Simulation summary

r2SCAN meta-GGA predicts that La₂₈Pd₁₁Ga (Cm) has a ΔH_f of -0.52 eV per atom.
r2SCAN meta-GGA gives PdAl₈Si₇O₂₈ (P1) a ΔH_f of -2.89 eV per atom.
r2SCAN meta-GGA gives zircon scandium vanadate a ΔH_f of -3.15 eV per atom.
r2SCAN meta-GGA gives W₄Mo₅ (I4/mmm) a ΔH_f of 0.00 eV per atom.
r²SCAN+rVV10 gives TlRe₃Se₄Cl₂ (P1̄) a ΔH_f of -0.73 eV per atom.
DFT (PBEsol) predicts that Hf15Ge16Sb (Cm) has a ΔH_f of -0.61 eV per atom.
r2SCAN meta-GGA gives TiAuGa2 (P4/mmm) a ΔH_f of -0.42 eV per atom.
HSE06+D3 gives In₂GeSe (I4̄2d) a ΔH_f of -0.25 eV per atom.
r2SCAN meta-GGA gives DyTaN₂ (Pnma) a ΔH_f of -1.66 eV per atom.
r2SCAN meta-GGA predicts that SrMg₂Sb₂ (P3̄m1) has a ΔH_f of -0.94 eV per atom.
r2SCAN meta-GGA gives NiCr₂S₄ (C2/m) a ΔH_f of -0.90 eV per atom.
r2SCAN meta-GGA gives V₂W₄Mo₃ (P3̄m1) a ΔH_f of -0.08 eV per atom.
r2SCAN meta-GGA predicts that Sc₃₁NbAg₃₂ (Im3̄m) (no spin) has a ΔH_f of -0.23 eV per atom.
r2SCAN meta-GGA predicts that ZnBeSi₂N₄ (I4̄) has a ΔH_f of -1.13 eV per atom.
r2SCAN meta-GGA gives Ca₂Te₃O₈ (C2/c) a ΔH_f of -1.89 eV per atom.
HSE06 hybrid DFT gives TlY₃O₆ (Ia3̄) a ΔH_f of -2.91 eV per atom.
DFT (PBEsol) predicts that Nb₆PtCu (Pm3̄) has a ΔH_f of -0.19 eV per atom.
r2SCAN meta-GGA predicts that LaAu3 (P63/mmc) has a ΔH_f of -0.74 eV per atom.
r2SCAN meta-GGA gives Sr₂Al₃Ge (Cm) a ΔH_f of -0.35 eV per atom.
r2SCAN meta-GGA gives LiBiSiO₄ (Pna2₁) a ΔH_f of -2.29 eV per atom.
r²SCAN+D4 gives AgHgBr3 (Cmc21) a ΔH_f of -0.48 eV per atom.
r2SCAN meta-GGA gives Hf₂Sb₂H (P4̄m2) a ΔH_f of -0.50 eV per atom.
r²SCAN+rVV10 gives Ba₃Sr₄O₇ (Immm) a ΔH_f of -2.92 eV per atom.
r²SCAN+rVV10 predicts that ScZnIn₂ (P4/mmm) has a ΔH_f of -0.40 eV per atom.